Simulation summary

At the r2SCAN+rVV10 level, manganese dibromide (MnBr$_{2}$) (space group #166) shows a net magnetic moment μ of 0.0 μB/atom.
According to r²SCAN, U3Pt2Si4 (space group P-62m) (remark: the magnetic order is undecided) has a net magnetic moment μ of 0.3 μB/atom.
At the r²SCAN level, BaSr$_{2}$Sb$_{4}$ (space group #65) shows a net magnetic moment μ of 0.0 μB/atom.
According to r²SCAN, AgCdF₄ (space group C2/m) has a net magnetic moment μ of 0.0 μB/atom.